Relaxed structures from a DFT study of a Ge dangling bond (backed by three Ge) near the interface of SiO2 on Ge(001)

They can include metastable forms and reference structures, such as a clean host or a free molecule. Learned potentials proposed many of the starting structures, and made any amorphous part.

A reaction's end (Ge96H5O71Si30, charge +1), relaxed in r2SCAN:
202
Lattice="11.3532 0 0 0 11.3532 0 -0.0758 -0.4005 28.642" pbc="T T T"
O 0.02 5.679 0.348
O 5.624 11.251 0.348
Ge 9.788 10.1 0.673
Ge 6.946 6.865 0.791
Ge 10.265 4.396 0.865
Ge 6.705 1.124 1.039
Ge 4.538 10.041 1.028
Ge 3.676 3.736 1.071
Ge 1.135 6.8 1.147
Ge 2.015 1.906 1.274
Ge 8.434 5.476 2.159
Ge 11.16 8.575 2.166
Ge 0.003 2.776 2.338
Ge 5.672 8.338 2.313
Ge 8.426 11.287 2.298
Ge 5.484 2.734 2.367
Ge 2.705 5.496 2.45
Ge 2.869 11.257 2.372
Ge 9.815 7.02 3.597
Ge 9.885 1.326 3.693
Ge 7.033 4.125 3.671
Ge 4.201 6.958 3.723
Ge 1.317 9.837 3.66
Ge 7.092 9.779 3.735
Ge 4.225 1.282 3.878
Ge 1.33 4.131 3.905
Ge 8.45 2.729 5.115
Ge 5.643 5.553 5.127
Ge 11.22 5.629 5.133
Ge 2.748 8.403 5.091
Ge 8.478 8.366 5.148
Ge 11.297 11.251 5.123
Ge 5.663 11.184 5.188
Ge 2.778 2.697 5.255
Ge 9.836 4.177 6.547
Ge 9.894 9.807 6.55
Ge 1.333 1.284 6.603
Ge 7.068 1.293 6.569
Ge 4.229 4.147 6.584
Ge 1.34 6.999 6.554
Ge 7.036 6.971 6.561
Ge 4.17 9.792 6.551
Ge 5.636 2.711 7.991
Ge 11.273 2.752 7.955
Ge 2.776 5.567 7.964
Ge 8.437 5.564 7.996
Ge 5.599 8.378 7.955
Ge 11.298 8.409 8
Ge 2.765 11.215 7.986
Ge 8.474 11.221 7.972
Ge 4.197 1.28 9.393
Ge 9.879 1.319 9.365
Ge 1.361 4.138 9.391
Ge 7.043 4.136 9.417
Ge 4.197 6.974 9.389
Ge 9.867 6.977 9.416
Ge 1.355 9.825 9.428
Ge 7.018 9.801 9.368
Ge 5.611 -0.147 10.804
Ge 11.282 -0.068 10.804
Ge 2.776 2.697 10.81
Ge 8.467 2.697 10.801
Ge 5.608 5.551 10.812
Ge 11.304 5.552 10.819
Ge 2.799 8.401 10.8
Ge 8.425 8.408 10.812
Ge 7.049 1.263 12.2
Ge 4.213 4.104 12.217
Ge 9.899 4.087 12.221
Ge 1.387 6.997 12.201
Ge 7.005 6.985 12.243
Ge 9.823 9.892 12.191
Ge 1.355 1.3 12.27
Ge 4.196 9.805 12.255
Ge 11.299 8.504 13.507
Ge 5.654 2.658 13.61
Ge 2.805 5.542 13.597
Ge 8.451 5.516 13.566
Ge 2.752 -0.156 13.681
Ge 8.409 -0.108 13.71
Ge 11.295 2.697 13.722
Ge 5.577 8.387 13.711
Ge 9.923 6.998 14.81
Ge 4.189 1.281 15.042
Ge 7.084 4.073 15.006
Ge 1.344 4.225 15.071
Ge 4.141 6.959 15.117
Ge 1.346 9.767 15.117
Ge 9.847 1.28 15.171
Ge 6.981 9.798 15.153
Ge 0.377 6.19 16.206
Ge 3.051 3.015 16.304
Ge 5.493 5.312 16.343
Ge 8.702 8.466 16.277
Ge 8.797 3.075 16.441
Ge 2.233 7.861 16.363
Ge 5.537 -0.101 16.534
Ge 11.017 10.92 16.512
H 9.877 4.143 16.598
O 9.974 9.536 16.84
O 4.225 4.207 16.903
O 6.638 1.002 17.373
O 2.451 2.329 17.835
O 6.473 5.687 17.789
O 10.852 6.052 17.756
O 8.274 7.664 17.782
H 2.522 8.194 17.824
O 4.593 10.442 17.825
O 8.376 2.726 18.136
O 5.701 8.095 18.127
O 11.295 0.001 18.217
Si 6.938 7.089 18.463
Si 7.044 1.95 18.623
O 1.254 4.495 18.73
Si 5.166 9.392 18.926
O 5.875 2.989 18.989
Si 2.216 3.267 19.126
Si 0.141 5.578 19.16
O 8.948 10.597 19.33
Si 10.552 10.738 19.525
O 3.56 3.938 19.689
O 6.405 10.006 19.738
O 0.823 6.861 19.881
O 11.063 9.246 19.877
O 7.278 1.111 19.979
O 4.047 8.9 19.966
Si 5.074 3.744 20.146
O 10.384 4.901 20.102
O 7.263 7.022 20.069
Si 7.635 10.911 20.208
O 1.601 2.401 20.347
O 5.599 5.215 20.474
O 10.852 0.361 20.78
Si 0.495 8.179 20.76
O 9.552 2.62 21.215
Si 6.882 5.877 21.161
Si 9.571 4.235 21.318
O 8.066 4.791 21.288
Si 3.395 8.398 21.346
O 1.853 8.875 21.314
O 3.377 6.773 21.47
O 5.13 2.969 21.573
O 1.677 4.547 21.836
O 7.875 10.639 21.778
Si 10.447 1.446 21.896
Si 1.619 2.9 21.891
O 11.052 7.668 22.087
Si 2.675 5.69 22.46
O 0.368 2.168 22.582
O 4.179 9.078 22.594
O 10.309 4.607 22.72
O 6.485 6.382 22.663
O 2.888 2.43 22.763
Si 4.261 3.273 22.905
O 9.677 0.675 23.097
Si 8.19 0.061 23.158
O 3.876 4.835 23.151
O 7.182 1.304 23.389
O 1.771 6.577 23.476
Si 0.361 7.39 23.542
O 4.862 0.145 23.559
Si 4.359 10.006 23.902
Si 5.805 1.277 24.222
O 5.096 2.722 24.157
Si 9.916 5.147 24.182
O 8.329 5.338 24.163
Si 7.059 6.31 24.185
O 0.62 8.835 24.223
O 10.685 6.543 24.448
O 7.97 10.364 24.368
O 7.538 7.794 24.581
O 2.916 10.189 24.611
O 5.489 9.383 24.894
Si 7.089 9.242 25.122
Si 1.641 9.477 25.267
O 10.239 4.133 25.41
O 6.13 5.712 25.399
O 6.099 1.001 25.802
O 8.313 2.434 26.057
O 2.194 8.312 26.245
O 0.804 10.578 26.165
Si 9.214 3.681 26.58
H 9.673 7.993 26.628
O 7.487 9.301 26.706
Si 6.894 2.043 26.754
Si 6.54 4.965 26.798
O 6.018 3.423 26.862
O 8.173 4.894 26.954
H 1.744 1.447 27.296
Si 8.64 8.521 27.547
Si 2.476 8.339 27.827
Si 0.746 10.759 27.76
O 9.985 3.222 27.925
O 1.644 0.831 28.034
O 5.932 5.734 28.101
O 7.25 1.451 28.202
H 3.859 3.595 28.234
O 3.969 8.822 28.169
O 2.099 6.918 28.445
O 10.742 -0.336 28.548
O 8.068 7.382 28.519
O 1.494 9.515 28.463

A reaction's end (Ge96H5O71Si30, charge +1), relaxed in r2SCAN:
202
Lattice="11.3532 0 0 0 11.3532 0 -0.0758 -0.4005 28.642" pbc="T T T"
O 8.12 7.882 0.044
O 11.343 5.701 0.439
O 5.666 11.193 0.429
Ge 3.815 3.854 0.585
Ge 9.843 10.124 0.621
Ge 6.925 6.853 0.824
Ge 10.299 4.355 0.908
Ge 2.146 1.946 1.016
Ge 6.673 1.142 1.086
Ge 4.502 10.037 1.07
Ge 1.19 6.76 1.198
Ge 8.435 5.448 2.193
Ge 11.181 8.575 2.177
Ge 0.12 2.685 2.283
Ge 5.362 2.815 2.322
Ge 8.453 11.268 2.295
Ge 2.834 -0.025 2.363
Ge 2.822 5.359 2.38
Ge 5.638 8.31 2.361
Ge 7.006 4.08 3.649
Ge 9.818 7.024 3.583
Ge 1.34 9.849 3.644
Ge 9.915 1.334 3.655
Ge 4.161 6.913 3.716
Ge 7.096 9.77 3.714
Ge 1.346 4.12 3.84
Ge 4.234 1.284 3.851
Ge 8.459 2.713 5.109
Ge 5.637 5.53 5.135
Ge 11.229 5.609 5.117
Ge 2.743 8.394 5.102
Ge 11.306 11.252 5.127
Ge 8.48 8.359 5.166
Ge 5.664 11.179 5.189
Ge 2.779 2.697 5.25
Ge 9.844 4.166 6.533
Ge 1.334 6.984 6.544
Ge 4.18 9.779 6.545
Ge 9.902 9.806 6.543
Ge 1.345 1.282 6.596
Ge 7.075 1.28 6.559
Ge 4.225 4.132 6.585
Ge 7.035 6.952 6.554
Ge 5.641 2.695 8.005
Ge 11.275 2.744 7.969
Ge 2.773 5.558 7.98
Ge 8.445 5.55 8.007
Ge 5.605 8.366 7.972
Ge 11.299 8.397 8.014
Ge 2.775 11.205 7.998
Ge 8.479 11.213 7.991
Ge 4.2 1.271 9.401
Ge 9.884 1.31 9.374
Ge 1.364 4.127 9.399
Ge 7.045 4.126 9.421
Ge 4.199 6.962 9.397
Ge 9.866 6.97 9.422
Ge 1.357 9.817 9.43
Ge 7.023 9.791 9.375
Ge 11.286 -0.078 10.828
Ge 2.779 2.687 10.836
Ge 8.472 2.691 10.825
Ge 5.61 5.539 10.834
Ge 11.307 5.545 10.839
Ge 2.801 8.393 10.82
Ge 8.427 8.4 10.839
Ge 5.615 11.196 10.831
Ge 7.055 1.254 12.216
Ge 4.216 4.094 12.237
Ge 9.904 4.082 12.238
Ge 1.389 6.99 12.215
Ge 9.825 9.885 12.211
Ge 1.357 1.292 12.29
Ge 7.004 6.977 12.26
Ge 4.194 9.796 12.272
Ge 11.302 8.498 13.539
Ge 5.656 2.645 13.643
Ge 2.809 5.535 13.625
Ge 8.452 5.508 13.595
Ge 2.755 -0.162 13.714
Ge 8.414 -0.113 13.745
Ge 5.578 8.38 13.738
Ge 11.296 2.692 13.751
Ge 9.928 6.988 14.833
Ge 7.089 4.06 15.029
Ge 4.192 1.272 15.073
Ge 1.344 4.222 15.093
Ge 4.141 6.955 15.141
Ge 1.349 9.761 15.148
Ge 9.851 1.281 15.201
Ge 6.979 9.794 15.172
Ge 0.377 6.185 16.242
Ge 3.051 3.011 16.338
Ge 8.704 8.463 16.301
Ge 5.499 5.306 16.367
Ge 2.24 7.857 16.399
Ge 8.799 3.073 16.482
Ge 5.541 -0.111 16.573
H 9.877 4.144 16.637
Ge 11.023 10.923 16.553
O 4.229 4.204 16.923
O 9.969 9.544 16.851
O 6.648 0.998 17.389
O 6.497 5.684 17.792
O 10.847 6.048 17.782
O 8.283 7.668 17.804
O 2.438 2.329 17.858
H 2.534 8.189 17.858
O 4.601 10.431 17.858
O 5.706 8.085 18.144
O 8.374 2.719 18.169
O 11.3 -0.002 18.253
Si 6.947 7.085 18.484
Si 7.038 1.941 18.653
O 1.263 4.508 18.738
O 5.864 2.977 19
Si 5.176 9.377 18.96
Si 2.204 3.268 19.154
Si 0.141 5.576 19.191
O 8.955 10.607 19.361
Si 10.559 10.736 19.57
O 3.557 3.919 19.712
O 6.424 9.989 19.755
O 0.817 6.862 19.904
O 11.064 9.239 19.901
O 7.264 1.1 20.004
O 4.059 8.882 19.994
O 10.386 4.882 20.118
O 7.277 7.014 20.083
Si 5.074 3.739 20.166
Si 7.64 10.905 20.244
O 1.567 2.412 20.365
O 5.603 5.219 20.451
O 10.865 0.354 20.822
Si 0.5 8.179 20.794
O 9.555 2.606 21.238
Si 6.881 5.863 21.167
Si 9.57 4.222 21.339
O 8.062 4.772 21.286
O 1.861 8.879 21.325
Si 3.4 8.393 21.382
O 3.372 6.769 21.496
O 5.154 2.986 21.597
O 7.877 10.637 21.81
Si 10.45 1.441 21.938
Si 1.615 2.902 21.916
O 1.673 4.548 21.859
O 11.062 7.67 22.119
Si 2.671 5.688 22.494
O 0.369 2.17 22.615
O 4.187 9.077 22.62
O 2.903 2.42 22.744
O 10.305 4.604 22.735
O 6.472 6.362 22.662
Si 4.265 3.27 22.926
O 9.672 0.672 23.13
Si 8.184 0.06 23.198
O 3.876 4.831 23.169
O 7.174 1.3 23.419
O 1.771 6.578 23.505
O 4.86 0.138 23.589
Si 0.364 7.397 23.584
Si 4.344 10.003 23.94
O 5.095 2.72 24.177
Si 9.91 5.146 24.2
O 8.322 5.339 24.158
Si 7.051 6.307 24.184
Si 5.796 1.271 24.257
O 0.617 8.834 24.262
O 7.961 10.362 24.403
O 10.679 6.539 24.468
O 7.524 7.796 24.557
O 2.899 10.179 24.626
O 5.479 9.377 24.927
Si 7.079 9.228 25.14
Si 1.624 9.492 25.323
O 10.222 4.131 25.425
O 6.121 5.715 25.396
H 1.79 3.682 25.685
H 2.337 4.186 25.703
O 6.094 1.005 25.834
O 8.3 2.443 26.097
O 0.786 10.559 26.218
O 2.206 8.315 26.275
Si 9.204 3.693 26.605
H 9.601 7.829 26.668
O 7.486 9.251 26.721
Si 6.879 2.053 26.788
Si 6.536 4.98 26.799
O 6.017 3.442 26.885
O 8.169 4.924 26.957
Si 8.635 8.483 27.575
Si 0.825 10.863 27.812
Si 2.445 8.353 27.863
O 9.957 3.249 27.959
O 1.701 0.841 28.052
O 5.943 5.785 28.089
O 7.213 1.457 28.241
O 3.954 8.801 28.224
O 2.073 6.915 28.463
O 1.47 9.513 28.5
O 10.763 -0.303 28.576

A reaction's end (Ge96H5O71Si30, charge +1), relaxed in HSE06:
202
Lattice="11.3532 0 0 0 11.3532 0 -0.0758 -0.4005 28.642" pbc="T T T"
O 11.326 5.677 0.355
O 5.623 11.223 0.375
Ge 9.819 10.073 0.665
Ge 6.945 6.89 0.823
Ge 10.272 4.368 0.897
Ge 4.498 10.04 1.05
Ge 6.687 1.08 1.093
Ge 1.96 1.807 1.12
Ge 3.615 3.641 1.095
Ge 1.128 6.778 1.117
Ge 8.439 5.473 2.168
Ge 11.178 8.555 2.165
Ge 0.042 2.736 2.32
Ge 5.653 8.352 2.334
Ge 8.452 11.255 2.297
Ge 5.467 2.712 2.391
Ge 2.7 5.473 2.424
Ge 2.847 11.272 2.381
Ge 9.821 7.018 3.602
Ge 9.89 1.327 3.681
Ge 7.024 4.12 3.67
Ge 4.19 6.934 3.715
Ge 1.324 9.826 3.66
Ge 7.096 9.774 3.746
Ge 4.208 1.257 3.894
Ge 1.324 4.114 3.889
Ge 8.448 2.718 5.106
Ge 5.631 5.538 5.126
Ge 11.223 5.615 5.125
Ge 2.742 8.385 5.087
Ge 11.291 11.24 5.113
Ge 8.478 8.355 5.153
Ge 5.663 11.177 5.195
Ge 2.768 2.69 5.252
Ge 9.833 4.167 6.539
Ge 4.167 9.775 6.545
Ge 9.892 9.801 6.548
Ge 1.325 1.273 6.597
Ge 7.067 1.287 6.569
Ge 4.219 4.133 6.584
Ge 1.335 6.985 6.551
Ge 7.029 6.959 6.556
Ge 11.264 2.74 7.949
Ge 5.631 2.7 7.988
Ge 2.768 5.555 7.962
Ge 8.431 5.551 7.988
Ge 5.593 8.365 7.952
Ge 11.293 8.399 7.995
Ge 2.759 11.202 7.976
Ge 8.47 11.213 7.971
Ge 4.189 1.268 9.384
Ge 9.872 1.31 9.363
Ge 1.352 4.126 9.384
Ge 7.036 4.127 9.413
Ge 4.19 6.962 9.385
Ge 9.859 6.967 9.407
Ge 1.348 9.815 9.422
Ge 7.01 9.793 9.362
Ge 11.275 -0.078 10.799
Ge 2.767 2.684 10.8
Ge 8.458 2.688 10.797
Ge 5.6 5.541 10.807
Ge 11.294 5.541 10.81
Ge 2.79 8.391 10.793
Ge 8.417 8.399 10.802
Ge 5.601 11.195 10.799
Ge 7.038 1.254 12.195
Ge 4.203 4.091 12.207
Ge 9.89 4.079 12.215
Ge 1.377 6.985 12.191
Ge 6.996 6.98 12.234
Ge 4.181 9.796 12.249
Ge 9.812 9.882 12.183
Ge 1.347 1.292 12.263
Ge 11.29 8.492 13.495
Ge 5.639 2.647 13.606
Ge 2.793 5.528 13.584
Ge 8.44 5.51 13.556
Ge 2.737 -0.166 13.678
Ge 8.398 -0.119 13.702
Ge 11.286 2.688 13.713
Ge 5.565 8.379 13.7
Ge 9.915 6.989 14.801
Ge 4.172 1.271 15.041
Ge 7.071 4.07 14.993
Ge 1.333 4.214 15.063
Ge 4.129 6.946 15.096
Ge 1.327 9.755 15.109
Ge 6.963 9.794 15.143
Ge 9.843 1.269 15.158
Ge 0.37 6.179 16.197
Ge 3.035 3.006 16.305
Ge 5.473 5.302 16.332
Ge 2.226 7.849 16.342
Ge 8.687 8.461 16.255
Ge 8.789 3.068 16.415
Ge 5.527 -0.102 16.536
Ge 11 10.906 16.506
H 9.873 4.138 16.558
O 9.927 9.555 16.829
O 4.22 4.188 16.881
O 6.614 1.013 17.371
O 8.252 7.632 17.74
O 2.438 2.345 17.844
O 6.426 5.693 17.785
O 10.87 6.043 17.758
H 2.519 8.177 17.804
O 4.595 10.448 17.835
O 8.367 2.727 18.107
O 5.7 8.111 18.126
O 11.285 -0.017 18.209
Si 6.921 7.086 18.442
Si 7.048 1.95 18.613
O 1.275 4.515 18.76
Si 5.166 9.399 18.933
O 5.892 2.986 19.02
Si 2.228 3.279 19.138
Si 0.154 5.594 19.166
O 8.956 10.574 19.354
Si 10.558 10.742 19.53
O 3.58 3.937 19.692
O 6.403 10.013 19.743
O 0.821 6.883 19.887
O 11.08 9.265 19.912
O 7.304 1.107 19.96
O 7.26 7.021 20.046
O 4.058 8.896 19.978
O 10.402 4.923 20.117
Si 5.085 3.741 20.165
Si 7.637 10.909 20.206
O 1.623 2.416 20.363
O 5.614 5.207 20.503
O 10.852 0.391 20.764
Si 0.509 8.19 20.781
O 9.559 2.647 21.214
Si 6.898 5.893 21.15
Si 9.586 4.257 21.323
O 8.086 4.822 21.299
O 1.871 8.878 21.326
Si 3.408 8.401 21.359
O 3.386 6.778 21.497
O 5.12 2.976 21.598
O 7.855 10.657 21.782
Si 10.452 1.468 21.884
Si 1.626 2.91 21.904
O 1.695 4.555 21.86
O 11.078 7.676 22.112
Si 2.682 5.7 22.487
O 0.367 2.184 22.578
O 4.198 9.08 22.601
O 10.306 4.617 22.736
O 6.516 6.42 22.652
O 2.884 2.438 22.787
Si 4.248 3.284 22.922
Si 8.189 0.084 23.148
O 9.668 0.701 23.078
O 3.881 4.844 23.183
O 7.178 1.324 23.4
O 4.856 0.151 23.545
O 1.782 6.582 23.502
Si 0.383 7.409 23.57
Si 4.351 10.013 23.907
Si 5.789 1.28 24.198
O 5.087 2.728 24.176
Si 9.929 5.166 24.192
O 8.341 5.38 24.187
Si 7.089 6.366 24.163
O 0.633 8.847 24.246
O 7.973 10.404 24.367
O 10.706 6.548 24.465
O 7.547 7.84 24.584
O 2.915 10.198 24.602
O 5.5 9.418 24.895
Si 7.097 9.287 25.127
Si 1.641 9.511 25.299
O 10.225 4.138 25.417
O 6.148 5.773 25.397
O 6.073 1.007 25.795
O 8.281 2.459 26.052
O 2.227 8.335 26.244
O 0.808 10.582 26.189
Si 9.231 3.677 26.594
H 9.654 8 26.618
Si 6.94 1.946 26.749
O 7.512 9.365 26.699
O 5.995 3.451 26.827
Si 6.581 5.105 26.798
O 8.158 4.87 26.946
H 5.107 3.369 27.229
Si 8.632 8.531 27.543
Si 2.439 8.35 27.835
Si 0.79 10.841 27.789
O 9.923 3.211 27.954
O 1.628 0.838 28.086
O 5.917 5.683 28.136
O 7.161 1.495 28.236
O 3.941 8.781 28.22
H 3.829 3.578 28.254
O 2.052 6.905 28.401
O 7.967 7.342 28.387
O 10.708 -0.38 28.512
O 1.461 9.504 28.468

A reaction's end (Ge96H5O71Si30, charge +1), relaxed in HSE06:
202
Lattice="11.3532 0 0 0 11.3532 0 -0.0758 -0.4005 28.642" pbc="T T T"
O 8.09 7.923 0.049
O 5.655 11.194 0.443
O 11.329 5.712 0.461
Ge 3.816 3.858 0.562
Ge 9.852 10.126 0.615
Ge 6.924 6.863 0.819
Ge 10.295 4.361 0.913
Ge 2.144 1.951 1.017
Ge 6.662 1.143 1.077
Ge 4.5 10.036 1.078
Ge 1.19 6.763 1.187
Ge 8.431 5.457 2.191
Ge 11.183 8.579 2.178
Ge 0.118 2.689 2.284
Ge 5.35 2.82 2.323
Ge 8.452 11.269 2.288
Ge 2.829 -0.023 2.361
Ge 2.826 5.357 2.374
Ge 5.637 8.309 2.367
Ge 9.91 1.336 3.65
Ge 7.001 4.084 3.642
Ge 9.816 7.028 3.578
Ge 1.337 9.853 3.645
Ge 4.155 6.913 3.716
Ge 7.097 9.772 3.71
Ge 4.23 1.285 3.849
Ge 1.344 4.126 3.835
Ge 8.454 2.717 5.104
Ge 5.634 5.53 5.134
Ge 11.225 5.616 5.114
Ge 2.738 8.396 5.101
Ge 11.3 11.255 5.126
Ge 2.775 2.7 5.249
Ge 8.479 8.361 5.167
Ge 5.663 11.18 5.188
Ge 9.84 4.168 6.526
Ge 1.329 6.986 6.542
Ge 4.176 9.78 6.54
Ge 9.898 9.809 6.542
Ge 1.34 1.284 6.593
Ge 7.071 1.284 6.555
Ge 4.222 4.133 6.582
Ge 7.031 6.953 6.55
Ge 5.637 2.695 8.002
Ge 11.268 2.745 7.965
Ge 8.44 5.55 8.003
Ge 2.767 5.559 7.976
Ge 5.599 8.366 7.968
Ge 11.293 8.397 8.013
Ge 2.769 11.204 7.993
Ge 8.473 11.215 7.988
Ge 4.195 1.27 9.396
Ge 9.878 1.311 9.371
Ge 1.357 4.127 9.393
Ge 7.04 4.126 9.418
Ge 4.194 6.961 9.393
Ge 9.86 6.969 9.418
Ge 1.351 9.818 9.427
Ge 7.016 9.792 9.37
Ge 11.278 -0.079 10.824
Ge 2.772 2.685 10.827
Ge 8.464 2.689 10.821
Ge 5.603 5.539 10.829
Ge 11.299 5.543 10.833
Ge 2.793 8.391 10.815
Ge 8.419 8.399 10.831
Ge 5.607 11.194 10.826
Ge 7.046 1.252 12.213
Ge 4.208 4.089 12.229
Ge 9.898 4.08 12.231
Ge 1.381 6.986 12.209
Ge 9.815 9.882 12.204
Ge 1.351 1.291 12.284
Ge 6.997 6.978 12.253
Ge 4.184 9.795 12.266
Ge 11.293 8.491 13.528
Ge 5.643 2.641 13.637
Ge 2.798 5.529 13.614
Ge 8.445 5.507 13.582
Ge 2.743 -0.166 13.707
Ge 8.405 -0.118 13.735
Ge 11.288 2.689 13.742
Ge 5.568 8.379 13.726
Ge 9.92 6.983 14.827
Ge 7.079 4.064 15.015
Ge 4.179 1.265 15.07
Ge 1.336 4.215 15.086
Ge 4.133 6.949 15.124
Ge 1.333 9.755 15.136
Ge 9.847 1.274 15.187
Ge 6.966 9.792 15.165
Ge 0.371 6.176 16.234
Ge 3.037 3.003 16.334
Ge 8.689 8.457 16.286
Ge 5.486 5.304 16.355
Ge 2.231 7.849 16.378
Ge 8.792 3.071 16.456
Ge 11.008 10.911 16.541
Ge 5.535 -0.108 16.571
H 9.875 4.141 16.595
O 9.932 9.557 16.83
O 4.225 4.191 16.883
O 6.631 1.008 17.381
O 6.457 5.689 17.789
O 10.861 6.036 17.78
O 8.262 7.64 17.772
H 2.531 8.182 17.837
O 2.433 2.341 17.862
O 4.608 10.434 17.858
O 8.364 2.723 18.138
O 5.706 8.095 18.149
O 11.298 -0.02 18.235
Si 6.933 7.079 18.476
Si 7.041 1.943 18.641
O 1.256 4.5 18.764
O 5.874 2.973 19.016
Si 5.181 9.385 18.963
Si 2.223 3.279 19.161
Si 0.145 5.583 19.195
O 8.968 10.593 19.368
Si 10.569 10.741 19.564
O 3.578 3.958 19.67
O 6.429 9.998 19.751
O 0.817 6.876 19.898
O 11.081 9.255 19.919
O 7.291 1.099 19.982
O 4.07 8.89 20.002
O 10.394 4.905 20.134
O 7.275 7.007 20.071
Si 5.075 3.741 20.167
Si 7.65 10.905 20.236
O 1.641 2.41 20.388
O 5.623 5.204 20.481
O 10.874 0.385 20.793
Si 0.514 8.186 20.798
O 9.566 2.628 21.241
Si 6.898 5.87 21.173
O 8.082 4.792 21.303
O 1.875 8.883 21.325
Si 9.585 4.239 21.353
Si 3.413 8.404 21.389
O 3.385 6.782 21.518
O 5.099 2.973 21.588
O 7.878 10.644 21.802
Si 10.461 1.454 21.922
Si 1.637 2.907 21.934
O 1.703 4.551 21.867
O 11.085 7.676 22.126
Si 2.688 5.695 22.507
O 0.377 2.178 22.602
O 4.195 9.097 22.622
O 6.496 6.381 22.664
O 2.893 2.435 22.814
O 10.316 4.613 22.751
Si 4.263 3.277 22.942
O 9.685 0.671 23.105
Si 8.199 0.062 23.185
O 3.89 4.84 23.184
O 7.191 1.299 23.417
O 1.78 6.574 23.517
O 4.869 0.157 23.587
Si 0.381 7.403 23.59
Si 4.357 10.023 23.938
O 5.128 2.735 24.168
Si 9.923 5.159 24.211
O 8.338 5.36 24.168
Si 7.065 6.321 24.187
Si 5.814 1.282 24.25
O 0.64 8.839 24.264
O 7.983 10.364 24.388
O 10.695 6.55 24.474
O 7.529 7.808 24.566
O 2.915 10.196 24.626
O 5.497 9.403 24.918
Si 7.094 9.245 25.134
Si 1.643 9.507 25.32
O 10.227 4.146 25.437
O 6.136 5.726 25.397
O 6.106 1.02 25.827
H 1.929 3.541 25.929
H 2.245 4.213 25.995
O 8.308 2.452 26.107
O 0.801 10.571 26.211
O 2.229 8.335 26.271
Si 9.208 3.703 26.612
H 9.587 7.814 26.676
O 7.506 9.28 26.711
Si 6.883 2.064 26.785
Si 6.542 4.986 26.797
O 6.022 3.451 26.879
O 8.171 4.929 26.961
Si 8.633 8.494 27.573
Si 0.831 10.871 27.803
Si 2.444 8.358 27.86
O 9.952 3.262 27.967
O 1.695 0.851 28.053
O 5.952 5.779 28.092
O 7.195 1.465 28.239
O 3.95 8.779 28.25
O 2.042 6.923 28.439
O 1.48 9.526 28.491
O 10.767 -0.311 28.561
